First-principles data

## Hf3ZrC2Sn2 [P3m1], neutral C vacancy (next to 6 Hf), 32-atom cell
GGA-PBEsol results
electronic DOS in a window of about ±0.4 eV centered on the Fermi energy: 0.431 states/eV per atom

## Ag14GaSn [Amm2], neutral Ag vacancy (site 4 of 7), 32-atom cell
r2SCAN+D3(BJ)-ATM results
electronic DOS in a window of about ±0.4 eV centered on the Fermi energy: 0.278 states/eV per atom

## Mg3RuZn8 [P3m1], Sn substituting for Mg (next to 1 Mg, 3 Ru and 12 Zn), 1 in 9
HSE results
electronic DOS in a window of about ±0.4 eV centered on the Fermi energy: 0.214 states/eV per atom

## CuAu3Ag2Zn8 [Pm]
SG4 results
electronic DOS in a window of about ±0.4 eV centered on the Fermi energy: 0.255 states/eV per atom

## RbAmCO<sub>5</sub> [P6<sub>3</sub>/mmc], tungsten-for-americium substitution, 1 in 6
rMS-RPBEl results
remark: doubtful
electronic DOS in a window of about ±0.4 eV centered on the Fermi energy: 0.377 states/eV per atom
spin polarisation of the electronic states near the Fermi level: 99.96 %

## Y4AsSe3 [Pm-3m], Gd substituting for Y (next to 2 As and 4 Se), 1 in 16
r²SCAN results
electronic DOS in a window of about ±0.4 eV centered on the Fermi energy: 0.433 states/eV per atom
spin polarisation of the electronic states near the Fermi level: -2.89 %
total spin moment m<sub>s</sub> of the cell: 7.056 μ_B
maximum site-projected spin moment: 6.798 μ_B

## CuAu5Ag2In6Sn2 [Fmm2]
GGA-PBEsol results
remark: doubtful
electronic DOS in a window of about ±0.4 eV centered on the Fermi energy: 0.311 states/eV per atom

## CoNi<sub>3</sub>Ge<sub>2</sub>Si<sub>2</sub> [Amm2], iridium-for-cobalt substitution, 1 in 4
r2SCAN+rVV10 results
electronic DOS in a window of about ±0.4 eV centered on the Fermi energy: 0.217 states/eV per atom

## La<sub>5</sub>GaAl<sub>2</sub> [I4/mcm]
SOGGA results
electronic DOS in a window of about ±0.4 eV centered on the Fermi energy: 1.130 states/eV per atom

## La<sub>8</sub>As<sub>4</sub>PSe<sub>3</sub> [R-3m], potassium-for-lanthanum substitution (next to 3 As and 3 Se), 1 in 16
r2SCAN+D3(BJ)-ATM+SOC results
electronic DOS in a window of about ±0.4 eV centered on the Fermi energy: 0.282 states/eV per atom

## ordered Sn<sub>0.125</sub>Ge<sub>0.75</sub>Si<sub>0.125</sub> [Cm], neutral germanium vacancy (site 4 of 12), 32-atom cell
HSE results
electronic DOS in a window of about ±0.4 eV centered on the Fermi energy: 0.102 states/eV per atom

## TiTaCN [R3m], neutral boron in an interstitial position, 28-atom cell
mTASK results
electronic DOS in a window of about ±0.4 eV centered on the Fermi energy: 0.284 states/eV per atom

## Ti<sub>4</sub>AuAg [P4/mmm]
r²SCAN results
electronic DOS in a window of about ±0.4 eV centered on the Fermi energy: 0.689 states/eV per atom

## ordered W<sub>2.5</sub>Mo<sub>0.5</sub>Al [P-4m2], tin-for-aluminum substitution, 1 in 8
DFT-LDA results
electronic DOS in a window of about ±0.4 eV centered on the Fermi energy: 0.426 states/eV per atom

## InGa<sub>3</sub>N<sub>2</sub>As<sub>2</sub> [Cmm2], tin-for-indium substitution, 1 in 4
DFT-LDA results
electronic DOS in a window of about ±0.4 eV centered on the Fermi energy: 0.124 states/eV per atom

## Co<sub>8</sub>Ni [I4/mmm], neutral cobalt vacancy (next to 11 Co and 1 Ni), 27-atom cell
HSE results
remark: doubtful: the cells may be in different spin or electronic states, so their differences needn't come from the stated change
electronic DOS in a window of about ±0.4 eV centered on the Fermi energy: 0.293 states/eV per atom
spin polarisation of the electronic states near the Fermi level: -40.41 %
total spin moment m<sub>s</sub> of the cell: 46.64 μ_B
maximum site-projected spin moment: 2.123 μ_B

## TiNb<sub>4</sub>WC<sub>4</sub> [P-1], magnesium-for-titanium substitution, 1 in 4
HSEsol results
electronic DOS in a window of about ±0.4 eV centered on the Fermi energy: 0.282 states/eV per atom

## Mg<sub>2</sub>YSnN [P4/mmm], neutral carbon in an interstitial position, 30-atom cell
HSE results
electronic DOS in a window of about ±0.4 eV centered on the Fermi energy: 0.066 states/eV per atom

## Au2Ag7 [P-62m]
r²SCAN results
electronic DOS in a window of about ±0.4 eV centered on the Fermi energy: 0.259 states/eV per atom

## ZrTi<sub>2</sub>PdSi<sub>4</sub> [Pm]
GGA-PBEsol results
electronic DOS in a window of about ±0.4 eV centered on the Fermi energy: 0.475 states/eV per atom

## TaPd<sub>2</sub> [Immm], lead-for-tantalum substitution, 1 in 9
r²SCAN results
electronic DOS in a window of about ±0.4 eV centered on the Fermi energy: 0.556 states/eV per atom

## Rh<sub>2</sub>Pd<sub>13</sub> [P-1]
HSE results
electronic DOS in a window of about ±0.4 eV centered on the Fermi energy: 0.633 states/eV per atom
spin polarisation of the electronic states near the Fermi level: -72.61 %
maximum site-projected spin moment: 1.633 μ_B

## Ca<sub>3</sub>Pd<sub>2</sub>Ga<sub>3</sub>Ge [P31m], neutral germanium antisite on the gallium site, 27-atom cell
r²SCAN results
electronic DOS in a window of about ±0.4 eV centered on the Fermi energy: 0.362 states/eV per atom

## K<sub>2</sub>Mo<sub>3</sub>As<sub>3</sub> [P-6m2], neutral arsenic antisite on the molybdenum site (site 1 of 2), 32-atom cell
r²SCAN results
electronic DOS in a window of about ±0.4 eV centered on the Fermi energy: 0.489 states/eV per atom